AlBNP (P-6m2) by PBE+D3(BJ) (remark: doubtful) → static relative permittivity 16
strontium titanate (R3m), under biaxial strain of +0.75% in the (11-20) plane by DFT (PBE) → static relative permittivity 93 [measured: unstrained SrTiO3 (perovskite, Pm-3m): static permittivity 300 (298 K)]
Li3SrScTe4 (P-43m) by DFT (PBE) → static relative permittivity 10
Ba2ZrHfO6 (P4/mmm) by DFT (PBEsol) → static relative permittivity 53